First-principles data

At the r2SCAN level, Sr<sub>2</sub>PdAu<sub>3</sub>Al<sub>4</sub> [P-4m2, no. 115] shows an absorption cross section per unit volume of a small sphere in water from 400 to 700 nm of 25 μm²/μm³ and an absorption cross section per unit volume of a small sphere in water from 700 to 1350 nm of 4.7 μm²/μm³. At the r2SCAN+U shifted to the HSE06 gap level, ZnCoSi2O6 [C2/c] shows a photon energy at which the direct absorption coefficient reaches 1 μm⁻¹ of 4.79 eV, a calculated absorption onset relative to the band gap of 0.20 eV, a photon energy at which the direct absorption coefficient reaches 10 μm⁻¹ of 6.45 eV, a direct-transition absorption coefficient α(589 nm) of 0.00 per μm and an ideal solar cell efficiency for a 0.5 μm thick absorber with direct absorption only of 0.0 %. At the r2SCAN level, Ca<sub>2</sub>RuP<sub>4</sub> [P2<sub>1</sub>/c, no. 14] shows a conduction-band effective mass at 11° from the a axis of 0.19 m₀, a m<sub>e</sub>* at 11° from the ab-plane normal of 0.50 m₀ and an electron effective mass along b of 1.3 m₀. At the r2SCAN+rVV10 level, Tl<sub>2</sub>HgGe<sub>2</sub>Cl<sub>6</sub> [P-1, no. 2] shows a principal component of the electric field gradient at the thallium site of -7.30 ×10²¹ V/m², a η<sub>Q</sub>(Tl) of 0.85, a principal component of the electric field gradient at the germanium site of -8.78 ×10²¹ V/m², a η<sub>Q</sub>(Ge) of 0.20, a Ge NQCC (absolute value) of 41.6 MHz and a frequency of the uppermost Ge NQR line of 6.92 MHz. According to r2SCAN, YRh<sub>4</sub>Ge<sub>2</sub> [Pnma, no. 62] has an enthalpy of formation of -0.79 eV atom⁻¹. At the r2SCAN + SOC level, C6H15BrN3NaO3 [P31c] shows a spin splitting of the valence band of 3 meV and a magnitude of the conduction-band spin splitting of 0.00 meV. According to r2SCAN, Sc<sub>6</sub>Sn<sub>2</sub>Si [P-62m, no. 189] has a CIELAB lightness of 75, an a* value of 0.00, a CIELAB yellow-blue coordinate b* of 2 and a colour coordinate C* (CIELAB) of 2. At the r2SCAN level, Ba2Au4ZnSn3 [P-4m2] shows a calculated band gap with SOC of 0.00 eV.